Simulation summary

When a S<sub>i</sub><sup>×</sup> center in trigonal GaAlSeS (space group P3m1, trigonal) (supercell of 36 atoms) is calculated with r2SCAN+D3(BJ), the greatest distance moved by any host atom is 0.712 Å.
We ran r2SCAN on a neutral N interstitial in Hf2Ga2Al (space group Fdd2) (30-atom cell) and found that its greatest distance moved by any host atom is 0.257 Å.
When an O<sub>i</sub><sup>×</sup> center in tetragonal WOI<sub>3</sub> (space group P4<sub>2</sub>/mnm, tetragonal) (supercell of 40 atoms) is calculated with r2SCAN+rVV10, the greatest distance moved by any host atom is 1.513 Å.
We ran r2SCAN on a Sb<sub>i</sub><sup>×</sup> center in hexagonal Zr<sub>5</sub>Sb<sub>3</sub> (space group P6<sub>3</sub>/mcm, hexagonal) (supercell of 48 atoms) and found that its greatest distance moved by any host atom is 0.191 Å.
We ran r2SCAN on a Ge<sub>i</sub><sup>×</sup> center in monoclinic Ba<sub>9</sub>Ge<sub>4</sub>O (space group C2/m, monoclinic) (supercell of 28 atoms) and found that its greatest distance moved by any host atom is 0.868 Å.
We ran PBEsol on a Si<sub>i</sub><sup>×</sup> center in monoclinic TiSi<sub>3</sub>O<sub>8</sub> (space group C2, monoclinic) (supercell of 24 atoms) and found that its greatest distance moved by any host atom is 0.356 Å.
When a Li<sub>i</sub><sup>×</sup> center in stannite-type Cu<sub>2</sub>MnGeSe<sub>4</sub> (supercell of 32 atoms) is calculated with r2SCAN, the greatest distance moved by any host atom is 0.097 Å.
We ran PBEsol on a Xe<sub>i</sub><sup>×</sup> center in tetragonal LaCu<sub>2</sub>F<sub>8</sub> (space group I422, tetragonal) (supercell of 33 atoms) and found that its greatest distance moved by any host atom is 0.906 Å.
We ran r2SCAN on a Kr<sub>i</sub><sup>×</sup> center in tetragonal Ba<sub>3</sub>Ga<sub>2</sub> (space group P4/mbm, tetragonal) (supercell of 30 atoms) and found that its greatest distance moved by any host atom is 0.613 Å.
When a neutral O interstitial in ScAl5N6 (space group P31m) (36-atom cell) is calculated with HSE06, the greatest distance moved by any host atom is 0.598 Å.
We ran r2SCAN on a C<sub>i</sub><sup>×</sup> center in rhombohedral Ti<sub>3</sub>Al<sub>2</sub> (space group R-3m, rhombohedral) (supercell of 35 atoms) and found that its greatest distance moved by any host atom is 0.296 Å.
When a Vac<sub>O</sub><sup>×</sup> center (site 3 of 3) in triclinic V<sub>2</sub>AgO<sub>6</sub> (space group P-1, triclinic) (supercell of 36 atoms) is calculated with PBEsol, the greatest distance moved by any host atom is 0.596 Å.
When a neutral F vacancy in Cs2NaTiF6 (space group Fm-3m) (30-atom cell) is calculated with PBEsol, the greatest distance moved by any host atom is 0.105 Å.
We ran r2SCAN on a V<sub>Si</sub><sup>×</sup> center (site 2 of 5) in orthorhombic Si<sub>5</sub>C<sub>7</sub> (space group Pmm2, orthorhombic) (supercell of 48 atoms) and found that its greatest distance moved by any host atom is 0.324 Å.
We ran r2SCAN on the neutral indium self-interstitial in orthorhombic ordered In0.25Ga0.25Al0.5P (space group Amm2, No. 38) (32-site supercell) and found that its greatest distance moved by any host atom is 2.300 Å.
When an As<sub>i</sub><sup>×</sup> center in tetragonal In<sub>2</sub>Ga<sub>3</sub>As<sub>4</sub>Sb (space group I-4m2, tetragonal) (supercell of 30 atoms) is calculated with r2SCAN, the greatest distance moved by any host atom is 0.174 Å.
We ran r2SCAN on an O<sub>i</sub><sup>×</sup> center in hexagonal TiNbWN<sub>3</sub> (space group P-6, hexagonal) (supercell of 36 atoms) and found that its greatest distance moved by any host atom is 0.681 Å.
We ran HSE06 on a neutral Se interstitial in Ca4MgSe5 (space group R-3m) (40-atom cell) and found that its greatest distance moved by any host atom is 0.791 Å.
When a V<sub>O</sub><sup>×</sup> center (4-fold site) in orthorhombic FeBiO<sub>4</sub> (space group Cmmm, orthorhombic) (supercell of 24 atoms) is calculated with r2SCAN (remark: doubtful: a label or description may not fit the structure that was computed), the greatest distance moved by any host atom is 0.784 Å.
When a neutral Cu interstitial in GaAl2P2As (space group Cm) (36-atom cell) is calculated with r2SCAN, the greatest distance moved by any host atom is 0.079 Å.
When a C<sub>i</sub><sup>×</sup> center in rhombohedral Ti<sub>2</sub>CGe (space group R-3m, rhombohedral) (supercell of 28 atoms) is calculated with r2SCAN, the greatest distance moved by any host atom is 0.187 Å.
We ran r2SCAN on a N<sub>i</sub><sup>×</sup> center in rhombohedral Ti<sub>4</sub>C<sub>3</sub>O (space group R-3m, rhombohedral) (supercell of 32 atoms) and found that its greatest distance moved by any host atom is 0.264 Å.
We ran r2SCAN on a N<sub>i</sub><sup>×</sup> center in tetragonal Ir<sub>3</sub>RhIn<sub>4</sub> (space group I4/mmm, tetragonal) (supercell of 32 atoms) and found that its greatest distance moved by any host atom is 0.273 Å.
When a H<sub>i</sub><sup>×</sup> center in hexagonal FeNi<sub>2</sub> (space group P-62m, hexagonal) (supercell of 27 atoms) is calculated with r2SCAN, the greatest distance moved by any host atom is 0.047 Å.